Calculated properties

- HfSiO$_4$ in I4$_1$/amd, Mg$_\text{Si}$: r2SCAN meta-GGA (remark: this charge state isn't settled) shortest Mg–O bond length, q = +3 1.90 Å, Mg off-site displacement, q = +3 1.80 Å, shortest Mg–O bond length, q = +2 1.86 Å, Mg off-site displacement, q = +2 1.68 Å, shortest Mg–O bond length, q = +1 1.83 Å, Mg off-site displacement, q = +1 1.55 Å